Computed values

Within RPBE, Hf₅CN₄ [R3̄m, rhombohedral] is found to have a density of states within about 0.2 eV of the Fermi level of 0.292 states/eV per atom.

Within DFT (r2SCAN), L12 FePt₃ [Pm3̄m, cubic] (remark: not the ground state) is found to have a magnetic moment of 1.19 μB per atom. Experimentally, FePt3 (disordered fcc, Fm-3m) has a saturation moment per atom of 1 μB (disordered by cold working, low temperature).